Si: the Si(001) surface with 2 Br and 2 Si added, structure 284c95
functional: PBEsol
relative energy (starting structure = 0): -1.63 eV